Simulation summary

Cr3Ir (space group Pm-3n) was studied in DFT-r2SCAN, where its length of lattice vector a equals 4.605 angstrom. Experimentally, Cr3Ir (Pm-3n) has a = 4.678 Å (A15).
A neutral P-site vacancy (site 3 of 7) in Ga4Al4NP7 (space group Cm) (32-atom cell, from the pure elements) was studied in DFT-r2SCAN, where its defect formation energy equals 3.35 eV.